Relaxed structures from a DFT study of the reaction As(CH3)3(g) → As(CH3)2* + CH3* (dissociative adsorption; As(CH3)2 goes to the P atom and CH3 to the In atom) at two bonded surface atoms (bare In and bare P) on clean InP(110)

They can include metastable forms, forms that only their symmetry keeps from distorting, and reference structures, such as a clean host or a free molecule. Many lattices were held, and may come from another functional. Learned potentials proposed many of the starting structures, and made any amorphous part.

A slab (1 As, 3 C, 21 H, 30 In and 30 P atoms), relaxed in r2SCAN+rVV10 with the first 24 atoms held:
85
Lattice="12.4857 0 0 0 11.7716 0 0 0 27.5" pbc="T T F"
H 0 1.01 6
H 4.162 1.01 6
H 8.324 1.01 6
H 0 6.896 6
H 4.162 6.896 6
H 8.324 6.896 6
H 2.081 3.589 6.261
H 6.243 3.589 6.261
H 10.405 3.589 6.261
H 2.081 9.475 6.261
H 6.243 9.475 6.261
H 10.405 9.475 6.261
In 0 0 7.429
In 4.162 0 7.429
In 8.324 0 7.429
P 2.081 4.414 7.429
P 6.243 4.414 7.429
P 10.405 4.414 7.429
In 0 5.886 7.429
In 4.162 5.886 7.429
In 8.324 5.886 7.429
P 2.081 10.3 7.429
P 6.243 10.3 7.429
P 10.405 10.3 7.429
P 0.001 1.39 9.534
P 4.161 1.391 9.531
P 8.326 1.388 9.533
In 2.081 2.869 9.484
In 6.244 2.863 9.476
In 10.406 2.866 9.482
P 0.002 7.276 9.533
P 4.162 7.274 9.534
P 8.326 7.276 9.534
In 6.242 8.748 9.478
In 2.083 8.752 9.482
In 10.407 8.751 9.48
P 2.081 4.307 11.601
P 6.243 4.304 11.588
P 10.406 4.309 11.595
In 0.002 5.791 11.582
In 4.164 5.79 11.586
In 8.321 5.79 11.584
P 2.083 10.187 11.6
P 6.243 10.183 11.599
P 10.41 10.183 11.598
In 0.002 11.673 11.58
In 4.164 11.672 11.575
In 8.327 11.663 11.574
P 8.331 1.392 13.648
P 0.005 1.395 13.662
P 4.161 1.4 13.652
In 6.249 2.864 13.734
In 10.409 2.867 13.742
P 0.003 7.275 13.674
P 4.165 7.269 13.673
P 8.322 7.272 13.677
In 2.083 2.875 13.755
In 2.088 8.748 13.755
In 6.241 8.749 13.757
In 10.404 8.747 13.754
In 0.002 5.387 15.337
In 8.326 5.374 15.334
In 4.156 11.289 15.315
In 8.335 11.288 15.317
In 12.479 11.277 15.322
In 4.166 5.417 15.386
P 2.081 4.143 15.984
P 6.249 4.118 15.96
P 10.41 4.136 15.976
P 2.08 10.044 15.972
P 10.402 10.031 15.978
P 6.245 10.062 15.963
H 5.245 6.837 17.202
H 4.051 8.142 17.477
C 4.446 7.201 17.861
H 3.635 6.472 17.954
H 7.408 7.073 18.325
H 7.138 8.806 18.635
H 5.962 5.021 19.093
C 7.089 7.807 19.07
As 5.251 7.423 19.662
H 7.755 7.757 19.933
C 5.536 5.5 19.978
H 4.584 5.029 20.226
H 6.218 5.377 20.821

A slab (1 As, 3 C, 21 H, 30 In and 30 P atoms), relaxed in r2SCAN+rVV10 with the first 24 atoms held:
85
Lattice="12.4857 0 0 0 11.7716 0 0 0 27.5" pbc="T T F"
H 0 1.01 6
H 4.162 1.01 6
H 8.324 1.01 6
H 0 6.896 6
H 4.162 6.896 6
H 8.324 6.896 6
H 2.081 3.589 6.261
H 6.243 3.589 6.261
H 10.405 3.589 6.261
H 2.081 9.475 6.261
H 6.243 9.475 6.261
H 10.405 9.475 6.261
In 0 0 7.429
In 4.162 0 7.429
In 8.324 0 7.429
P 2.081 4.414 7.429
P 6.243 4.414 7.429
P 10.405 4.414 7.429
In 0 5.886 7.429
In 4.162 5.886 7.429
In 8.324 5.886 7.429
P 2.081 10.3 7.429
P 6.243 10.3 7.429
P 10.405 10.3 7.429
P 0.003 1.385 9.532
P 4.17 1.384 9.536
P 8.326 1.391 9.533
In 2.086 2.853 9.458
In 6.247 2.869 9.482
In 10.408 2.865 9.483
P 0.004 7.293 9.522
P 4.171 7.264 9.549
P 8.326 7.271 9.537
In 6.243 8.746 9.475
In 2.102 8.751 9.485
In 10.398 8.752 9.479
P 2.095 4.347 11.527
P 6.257 4.309 11.597
P 10.411 4.313 11.598
In 4.194 5.806 11.634
In 8.33 5.801 11.6
In 12.482 5.804 11.56
P 2.094 10.174 11.614
P 6.254 10.168 11.603
P 10.395 10.191 11.592
In 0.004 11.648 11.565
In 4.181 11.655 11.575
In 8.315 11.681 11.584
P 0.009 1.397 13.621
In 2.105 2.836 13.568
P 0.016 7.315 13.64
P 4.188 1.388 13.654
P 8.304 1.415 13.658
In 10.405 2.85 13.731
P 8.34 7.272 13.702
In 6.226 2.932 13.778
P 4.176 7.195 13.752
In 2.152 8.739 13.78
In 6.221 8.72 13.754
In 10.407 8.781 13.757
In 12.342 5.439 15.269
In 4.185 11.263 15.32
In 8.345 11.295 15.313
In 8.309 5.372 15.367
In 0.043 11.354 15.356
P 2.106 4.34 15.649
In 4.356 5.804 15.93
P 6.265 4.119 16.016
P 10.395 4.105 15.995
P 6.273 10.041 15.966
P 2.095 10.056 15.985
P 10.44 10.081 15.974
H 4.029 1.94 16.751
As 1.611 2.644 17.177
C 3.477 2.213 17.655
C 4.074 6.997 17.722
H 3.128 7.539 17.665
H 4.891 7.719 17.799
H 3.978 3.074 18.101
H 3.475 1.376 18.358
H 4.081 6.348 18.6
C 1.207 3.763 18.749
H 0.182 4.128 18.663
H 1.903 4.601 18.809
H 1.294 3.141 19.643

A slab (1 As, 3 C, 21 H, 30 In and 30 P atoms), relaxed in r2SCAN+rVV10 with the first 24 atoms held:
85
Lattice="12.4857 0 0 0 11.7716 0 0 0 27.5" pbc="T T F"
H 0 1.01 6
H 4.162 1.01 6
H 8.324 1.01 6
H 0 6.896 6
H 4.162 6.896 6
H 8.324 6.896 6
H 2.081 3.589 6.261
H 6.243 3.589 6.261
H 10.405 3.589 6.261
H 2.081 9.475 6.261
H 6.243 9.475 6.261
H 10.405 9.475 6.261
In 0 0 7.429
In 4.162 0 7.429
In 8.324 0 7.429
P 2.081 4.414 7.429
P 6.243 4.414 7.429
P 10.405 4.414 7.429
In 0 5.886 7.429
In 4.162 5.886 7.429
In 8.324 5.886 7.429
P 2.081 10.3 7.429
P 6.243 10.3 7.429
P 10.405 10.3 7.429
P 4.16 1.392 9.53
P 8.323 1.392 9.531
P 12.482 1.391 9.531
In 2.078 2.866 9.48
In 6.242 2.867 9.483
In 10.403 2.869 9.483
P 0 7.279 9.533
P 4.162 7.265 9.54
P 8.323 7.275 9.533
In 2.088 8.747 9.478
In 6.239 8.744 9.473
In 10.403 8.751 9.481
P 2.076 4.304 11.592
P 6.242 4.301 11.603
P 10.403 4.308 11.598
In -0.001 5.792 11.58
In 4.16 5.782 11.599
In 8.317 5.789 11.582
P 2.079 10.191 11.592
P 6.241 10.185 11.587
P 10.396 10.186 11.599
In 4.164 11.671 11.571
In 8.315 11.676 11.577
In 12.479 11.667 11.57
P 0 1.389 13.647
P 4.166 1.402 13.648
P 8.308 1.402 13.657
In 2.084 2.871 13.74
In 10.399 2.857 13.742
P 0.005 7.271 13.679
P 4.161 7.261 13.671
P 8.321 7.271 13.675
In 2.096 8.742 13.734
In 6.233 8.741 13.731
In 10.406 8.74 13.747
In 6.229 2.9 13.779
In 8.303 5.378 15.34
In 12.483 5.355 15.319
In 0.001 11.282 15.309
In 4.18 11.291 15.301
In 8.346 11.283 15.306
In 4.134 5.559 15.549
P 2.072 4.114 15.949
P 6.259 10.044 15.949
P 10.392 4.136 15.971
P 6.218 4.163 15.994
P 10.415 10.031 15.975
P 2.095 10.051 15.954
H 1.447 7.738 17.877
As 3.766 6.768 18.016
H 4.109 9.241 18.27
H 1.391 6.013 18.362
C 1.895 6.969 18.508
H 5.616 8.378 18.634
C 4.537 8.379 18.782
H 3.84 4.474 19.044
H 5.415 5.276 19.214
C 4.336 5.414 19.294
H 1.832 7.266 19.557
H 4.293 8.407 19.846
H 4.067 5.724 20.305

A slab (1 As, 3 C, 21 H, 30 In and 30 P atoms), relaxed in r2SCAN+rVV10 with the first 24 atoms held:
85
Lattice="12.4857 0 0 0 11.7716 0 0 0 27.5" pbc="T T F"
H 0 1.01 6
H 4.162 1.01 6
H 8.324 1.01 6
H 0 6.896 6
H 4.162 6.896 6
H 8.324 6.896 6
H 2.081 3.589 6.261
H 6.243 3.589 6.261
H 10.405 3.589 6.261
H 2.081 9.475 6.261
H 6.243 9.475 6.261
H 10.405 9.475 6.261
In 0 0 7.429
In 4.162 0 7.429
In 8.324 0 7.429
P 2.081 4.414 7.429
P 6.243 4.414 7.429
P 10.405 4.414 7.429
In 0 5.886 7.429
In 4.162 5.886 7.429
In 8.324 5.886 7.429
P 2.081 10.3 7.429
P 6.243 10.3 7.429
P 10.405 10.3 7.429
P 4.161 1.392 9.53
P 8.324 1.39 9.532
P 12.484 1.391 9.531
In 2.08 2.868 9.482
In 6.243 2.866 9.479
In 10.403 2.869 9.483
P 0.002 7.278 9.532
P 4.162 7.265 9.543
P 8.324 7.278 9.532
In 2.089 8.747 9.479
In 6.237 8.745 9.475
In 10.406 8.75 9.479
P 2.075 4.308 11.596
P 6.241 4.308 11.592
P 10.401 4.311 11.597
In 4.157 5.787 11.608
In 8.316 5.793 11.58
In 12.484 5.794 11.581
P 2.081 10.185 11.597
P 6.239 10.184 11.593
P 10.404 10.184 11.597
In 0 11.668 11.572
In 4.161 11.672 11.572
In 8.32 11.667 11.572
P 0.007 1.395 13.647
P 4.163 1.412 13.643
P 8.318 1.394 13.646
In 6.242 2.888 13.749
In 10.405 2.857 13.738
P 0.004 7.273 13.679
P 4.162 7.255 13.694
P 8.321 7.273 13.676
In 2.096 8.74 13.745
In 6.23 8.739 13.738
In 10.406 8.743 13.748
In 2.085 2.887 13.754
In 0.006 5.365 15.327
In 8.32 5.368 15.327
In 4.162 11.304 15.298
In 8.336 11.286 15.307
In 12.478 11.287 15.309
In 4.163 5.537 15.561
P 6.24 10.06 15.947
P 2.079 4.132 15.972
P 6.249 4.13 15.968
P 10.406 4.133 15.97
P 10.407 10.036 15.975
P 2.086 10.059 15.958
As 4.186 6.585 18.114
H 2.571 8.504 18.403
H 5.724 8.568 18.375
H 6.618 7.046 18.554
H 1.766 6.946 18.687
C 5.701 7.574 18.821
C 2.668 7.528 18.88
H 3.358 4.378 18.999
H 5.134 4.424 18.988
C 4.232 4.989 19.227
H 5.612 7.635 19.908
H 2.818 7.634 19.956
H 4.231 5.277 20.279
